Simulation summary

Formula	Space group	Case	measured	Theory	Remark	Calculated VBM–CBM gap [eV]
monoclinic HfZrTi$_{2}$O$_{8}$	P2$_{1}$, #4	superlattice with a 2 + 2 repeat	-	HSE06	-	4.4
GeSe$_{2}$	-	two-dimensional structure, bilayer, parallel stacking, Se above subsurface Se	-	LDA	-	0.0
orthorhombic SbAsS$_{2}$I$_{2}$	Pmc2$_{1}$, #26	superlattice with a 4 + 4 repeat	-	HSE06@PBE	-	1.9
hexagonal ordered CdS$_{0.5}$Se$_{0.5}$	P6$_{3}$mc, #186	-	-	PBE	-	0.7
rhombohedral MoTeSe	R3m, #160	-	-	HSEsol	-	1.0
WSeTe	-	sheet	-	PBEsol	-	1.4
rhombohedral Mg$_{2}$SnSiO$_{6}$	R3, #146	-	-	PBE	-	3.3
Cd2AsH	P4/mmm	-	-	HSE06	-	0.0
MoSe$_{2}$	-	two-dimensional structure	-	HSE06@PBE	doubtful: the step to a band edge, which was taken from another method's bands, may not hold here	2.1
InTe	-	two-dimensional structure, two monolayers stacked with a 180° twist, tellurium above indium	-	PBEsol+D3	-	1.0
tetragonal MgCdZn$_{2}$O$_{4}$	P4/mmm, #123	superlattice with a 1 + 1 repeat	-	PW91	-	0.2
SnGeSi6	P3m1	2 + 2 superlattice	-	PBE	-	0.0
Mg2Pt2TlHgSi2	P3m1	1 + 1 superlattice	-	WC	-	0.0
Mg3Zn3SSe5	Cm	2 + 2 superlattice	-	HSE06@PBE	-	2.8
monoclinic Ga$_{3}$P$_{2}$As	Cm, #8	-	-	PBEsol	-	1.0
trigonal ZrSSe	P3m1, #156	-	ZrSSe (P-3m1): band gap = 1.46 eV (single crystal, n-type, approximate)	GW (G₀W₀@PBE)	-	1.0